DFT results

Formula, Symmetry, System, Functional, Formation energy at the VBM for charge state +3 [eV], Formation energy at the VBM for charge state +2 [eV], Formation energy at the VBM for charge state +1 [eV], Formation energy at the VBM for charge state 0 [eV], Formation energy at the VBM for charge state -1 [eV]
LiB13C2, Imma, "carbon-site aluminum (Al_C), in the growth that favours it most", r2SCAN with HSE06 band edges, 2.71, 2.14, 1.81, 3.04, 5.31